| formula | symmetry | method | result |
|---|---|---|---|
| tetragonal CaCuN | P4_2/mmc, tetragonal | HSE06 | calculated smallest valence-to-conduction band gap at the same k-point 1.438 eV |
| tetragonal Tl2AsBi | I-42d, tetragonal | TASK | D(E) averaged from about 0.2 eV below to about 0.2 eV above EF 0.082 states/eV per atom |